rev-vdW-DF2 predicts that ordered MoS0.5Se1.5 (space group P3m1) (-1.5% (0001) biaxial strain) has an energy relative to the unstrained cell of 6.785 meV/atom and a mean in-plane stress, positive in tension of -3.594 GPa.
PET-OMAD-S (machine-learned potential) gives yttrium scandium gallium selenide (Y3ScGa2Se6) (space group Cm) (+0.8% (100) biaxial strain) an energy relative to the unstrained cell of 0.888 meV/atom and a mean in-plane stress, positive in tension of 0.770 GPa.
DFT (r2SCAN) gives In6P3AsSb2 (space group P3m1) (uniaxial strain ∥ [0001]: -1%) an energy relative to the unstrained cell of 0.860 meV/atom and a uniaxial stress, positive in tension of -0.939 GPa.
PET-OMat-S (machine-learned potential) gives InGa5AsSb5 (space group P3m1) (uniaxial strain ∥ [0001]: -1.2%) an energy relative to the unstrained cell of 1.118 meV/atom and a uniaxial stress, positive in tension of -1.013 GPa.
SevenNet-l3i5 (machine-learned potential) predicts that titanium manganese chromium oxide (TiMnCrO6) (space group P312) (shear strain of +1.2% between the [0001] and [1-100] directions) (remark: not the ground state; doubtful: the cells may differ in a second way, such as a distortion that only some of them made, so their differences needn't come from the stated change) has an energy relative to the unstrained cell of 0.061 meV/atom and a shear stress of 0.663 GPa.
MACE-MPA-0 (machine-learned potential) gives potassium barium iridium oxide (K2BaIrO5) (space group Immm) (-0.5% (001) biaxial strain) an energy relative to the unstrained cell of 0.419 meV/atom and a mean in-plane stress, positive in tension of -0.810 GPa.
DFT-PBEsol predicts that ordered Ta0.25Nb0.75As0.5P0.5 (space group Cm) (+2.25% (001) biaxial strain) has an energy relative to the unstrained cell of 13.96 meV/atom and a mean in-plane stress, positive in tension of 6.394 GPa.
SevenNet-l3i5 (machine-learned potential) predicts that Pd3CoPtNi5 (space group Pm) (-1.5% biaxial strain in the (001) plane) has an energy relative to the unstrained cell of 4.228 meV/atom and a mean in-plane stress, positive in tension of -3.634 GPa.
MACE-MPA-0 (machine-learned potential) gives intermetallic V8Au (space group I4/mmm) (uniaxial strain ∥ [001]: +2%) an energy relative to the unstrained cell of 2.805 meV/atom and a uniaxial stress, positive in tension of 3.265 GPa.
PET-OMat-S (machine-learned potential) predicts that CsCoS2 (space group Immm) (-0.75% biaxial strain in the (100) plane) (remark: doubtful: it relaxed to a cell whose proportions differ from the given one's by over 8%) has an energy relative to the unstrained cell of 0.453 meV/atom and a mean in-plane stress, positive in tension of -0.321 GPa.
DFT (r2SCAN) gives Ruddlesden-Popper Sr2TiO4 (space group I4/mmm) (+3% shear strain between [110] and [001]) an energy relative to the unstrained cell of 2.793 meV/atom and a shear stress of 2.183 GPa.
DFT-PBEsol predicts that K2NiF4-type La2NiO4 (uniaxial strain ∥ [001]: +4.5%) (remark: not the ground state; doubtful: two programs disagree under PBEsol) has an energy relative to the unstrained cell of 10.49 meV/atom.
PET-OMat-S (machine-learned potential) predicts that intermetallic MgYNi4 (space group F-43m) (uniaxial strain ∥ [110]: -2%) has an energy relative to the unstrained cell of 3.030 meV/atom and a uniaxial stress, positive in tension of -3.449 GPa.
DFT (r2SCAN) gives Rh2CoPtAl4 (space group R-3m) (+2% biaxial strain in the (0001) plane, other dimensions held) (remark: doubtful) an energy relative to the unstrained cell of 14.81 meV/atom and a mean in-plane stress, positive in tension of 8.539 GPa.
DFT-PBEsol gives Fe3Si2 (space group R-3m) (-1.5% biaxial strain in the (0001) plane) (remark: doubtful) an energy relative to the unstrained cell of 8.901 meV/atom.
DFT (r2SCAN) predicts that manganese aluminum boride (MnAlB) (space group C2/m) (+3.6% biaxial strain parallel to (001), zero out-of-plane strain) has an energy relative to the unstrained cell of 36.25 meV/atom and a mean in-plane stress, positive in tension of 14.30 GPa.
DFT (r2SCAN) predicts that hcp Mg (+1% (0001) biaxial strain) (remark: doubtful: the k-mesh, or the interpolation on it, may be too coarse) has an energy relative to the unstrained cell of 1.066 meV/atom and a mean in-plane stress, positive in tension of 0.851 GPa.
MEAM (force field) gives intermetallic Co2Pt (space group P-3m1) (+1% (0001) biaxial strain) an energy relative to the unstrained cell of 3.015 meV/atom and a mean in-plane stress, positive in tension of 3.662 GPa.
DFT-PBEsol gives Sc4Au3Cu (space group P4/mmm) (+1.5% biaxial strain in the (001) plane) (remark: doubtful) an energy relative to the unstrained cell of 3.709 meV/atom.
Stillinger-Weber (force field) gives ordered Zn0.6Hg0.4S0.8Te0.2 (space group Imm2) (+0.8% (001) biaxial strain) an energy relative to the unstrained cell of 0.895 meV/atom and a mean in-plane stress, positive in tension of 0.771 GPa.
PET-OMat-S (machine-learned potential) gives chromium selenide (Cr3Se4) (space group P-1) (-1.5% (001) biaxial strain) (remark: doubtful) an energy relative to the unstrained cell of 3.104 meV/atom and a mean in-plane stress, positive in tension of -1.657 GPa.
SevenNet-l3i5 (machine-learned potential) gives intermetallic Mn2FeCoNi2 (space group P3m1) (shear strain of +4.5% between the [11-20] and [1-100] directions) an energy relative to the unstrained cell of 7.604 meV/atom and a shear stress of 4.683 GPa.
PET-OMat-S (machine-learned potential) gives intermetallic La6CoSn2 (space group P-62m) (-0.75% (0001) biaxial strain) an energy relative to the unstrained cell of 0.402 meV/atom and a mean in-plane stress, positive in tension of -0.311 GPa.
DFT (r2SCAN) predicts that calcium aluminum arsenide (CaAl2As2) (space group R-3m) (shear strain of +1.8% between the [1-100] and [11-20] directions) has an energy relative to the unstrained cell of 1.224 meV/atom and a shear stress of 0.933 GPa.
EAM (force field) gives C15 ZrFe2 (-1.5% (001) biaxial strain) an energy relative to the unstrained cell of 6.685 meV/atom and a mean in-plane stress, positive in tension of -5.256 GPa.
DFT-PBEsol gives Cd2Zn3STe4 (space group R3m) (+2.25% shear strain between [1-100] and [11-20]) an energy relative to the unstrained cell of 0.856 meV/atom and a shear stress of 0.423 GPa.
rigid-ion Morse (force field) gives magnesium aluminum oxide (MgAl2O4) (space group R3m) (uniaxial strain ∥ [11-20]: -3.6%) an energy relative to the unstrained cell of 9.609 meV/atom and a uniaxial stress, positive in tension of -9.400 GPa.
DFT-PBEsol gives intermetallic Cr2Ir (space group Cmcm) (+3% biaxial strain parallel to (001), zero out-of-plane strain) an energy relative to the unstrained cell of 39.18 meV/atom and a mean in-plane stress, positive in tension of 15.98 GPa.
DFT (r2SCAN) predicts that lead tin selenide (Pb5SnSe6) (space group P-3m1) (+1% (11-20) biaxial strain) has an energy relative to the unstrained cell of 1.719 meV/atom and a mean in-plane stress, positive in tension of 0.951 GPa.
DFT-PBEsol gives scheelite-type ScVO4 (space group I41/a) (+1% biaxial strain in the (001) plane, other dimensions held) an energy relative to the unstrained cell of 2.571 meV/atom and a mean in-plane stress, positive in tension of 4.199 GPa.
PET-OMAD-S (machine-learned potential) predicts that intermetallic Rh5TlAl4 (space group P4/mmm) (shear strain of +2.4% between the [100] and [001] directions) has an energy relative to the unstrained cell of 1.570 meV/atom and a shear stress of 1.500 GPa.
DFT (LDA) gives Ti3InN (space group Pm-3m) (-2.4% uniaxial strain along [001], other dimensions held) an energy relative to the unstrained cell of 5.351 meV/atom and a uniaxial stress, positive in tension of -5.869 GPa.